Be2GeSiP4 (I-4)
functional: GW (G0W0@r2SCAN)
calculated smallest direct gap: 2.070 eV

AuSn2 (No. 15)
functional: HSE06 hybrid DFT
density of states within about 0.2 eV of the Fermi level: 0.368 states/eV per atom